First-principles data

## CH$_2$CCCHCHCH* on Al/Ir-terminated IrAl(110)
rev-vdW-DF2 results
remark: this method missed its lab check
reaction energy of formation from gaseous CH$_4$ and gaseous H$_2$: 6.50 eV

## Cs (P63/mmc), r2SCAN structure
r2SCAN + Boltzmann transport with a constant mean free path results
remark: this method missed its lab check
effective carrier density derived from the magnitude of the averaged Hall coefficient at 295 K: 0.864 ×10²² cm⁻³
μ$_H$(295 K) per nm of mean free path: 2.27 cm2/V·s

## monoclinic As$_2$Te$_3$, Cr-for-As substitution, Wyckoff letter i, multiplicity 4, first shell of 6 Te, mean neighbour distance 2.87 Å, atoms exchanged with the pure elements
HSE06 results
remark: a hybrid suits this metal reservoir poorly; not checked against measurements
E$_{form}$ (E$_F$ at midgap): -1.51 eV
q minimizing the formation energy E$_f$(q) at E$_F$ = E$_g$/2 above the VBM: 0.00 e
formation energy at the VBM for charge state 0: -1.51 eV

## Ru$_2$Si (Pnma), free-standing 0.4 nm thick (010) film, number of atomic layers N = 2
r²SCAN results
N(E$_F$): 0.378 states/(eV atom)

## formation of [PtCl(OH)$_3$(H$_2$O)$_2$] and H$_2$O from [Pt(OH)$_4$(H$_2$O)$_2$], Cl⁻ and H⁺ in aqueous solution
ωB97M-V/SMD//B3LYP-D4 with no outer waters and a literature proton hydration energy results
remark: not checked against measurements, and ωB97M-V/SMD's mean absolute error on binding constants is 8.1 log units
log K value for the reaction at 25 °C: 12.7
standard free energy of reaction (ΔG°_r, 25 °C): -72.3 kJ mol⁻¹

## reaction H$_2$O$_2$ + Ge(OH)$_3$(NHGe(OH)$_3$) → Ge(OH)$_3$(OOH) + Ge(OH)$_3$(NH$_2$) in aqueous solution, in pure water, 1 M undissociated molecules, continuum solvation only
ωB97M-V/C-PCM//B3LYP-D4 results
remark: checked against only a few measurements
ΔG$_{rxn}$ at 25 °C: -2.6 kJ mol⁻¹

## initially bare W(110), after adsorbing 10.6 O per nm², 0.85 nm² cell
r2SCAN+rVV10 results
N$_{broken}$ (back bonds, per cell): 0.0

## Ni$_2$Al$_3$ (P$\bar{3}$m1), randomly placed Al atoms on Ni sites, 8% of Ni sites, equivalent to 3.0 per 100 total lattice sites
PBEsol results
ρ$_{calc}$: 4.67 g/cm3
relative volume difference from the pristine crystal with the same number of sites (uncertain by 0.5 percentage points or more): 2.2 %